Calculated properties

TM predicts that Nb5Mo in Cmmm (-2.4% uniaxial strain along [010]) has a calculated bandgap of 0.0 eV.
DD-PBE0 gives scheelite-type zirconium silicate ((001)-plane biaxial strain: +1.6%) a calculated bandgap of 6.5 eV. In experiments on unstrained ZrSiO4 (body-centred tetragonal, I41/amd), the band gap is 6.5 eV (approximate).
r2SCAN+D4 predicts that rhombohedral Cd3Zn4Se7 in R3m ((0001)-plane biaxial strain: +2%) has a calculated bandgap of 1.3 eV.
vdW-DF3-opt1 gives tetragonal palladium(II) selenide (PdSe) in P4_2/mmc (under an applied pressure of 3 GPa) a calculated bandgap of 0.0 eV. Experiment gives PdSe (P42/m) at ambient pressure a band gap of 0.2 eV (thermal gap).